Calculated properties

We ran r2SCAN+rVV10 on the band of the scissor of SiH2 bonded to two Si (one mode per cell) at the reacting site after the step SiH2(g) → SiH2* (at the two atoms of one dimer (bare Si and bare Si)) on pristine Si(001)(2×1) (lateral cell size 2.4 nm²) (remark: the product may have lower forms) and found that its harmonic vibrational wavenumber ν̃ is 880 cm^-1 and its harmonic band position after H → D exchange is 645 cm^-1. When the band of the umbrella of CH3 bonded to C (mixed with the wag of CH2 bonded to C and N; 4 modes per cell) at the reacting site before the step O-H* + O-Hf(NEtMe)3* → (O)2Hf(NEtMe)2* + HNEtMe (earlier: Hf(NEtMe)4 binds at O-H and loses NEtMe as HNEtMe) on amorphous SiO2 with 4.1 OH/nm² (lateral cell size 1.5 nm²) is calculated with DFT (PBEsol) (remark: such values missed their lab check in r2SCAN+rVV10; one small patch, and a learned potential made the glass), the intensity-weighted centroid of the harmonic frequencies is 1338 cm^-1. When the H_i-P_Si complex in β-Si3N4 (charge -2, C1 symmetry, local vibrational mode: the highest of 2, mainly a stretch of N-H) is calculated with DFT (r2SCAN), the ω_harm is 3323 cm^-1, the ω_harm (defect H → D) is 2430 cm^-1 and the mode wavenumber in the harmonic approximation (one N 1.02 Å from the defect's H labelled as ¹⁵N rather than ¹⁴N) is 3316 cm^-1.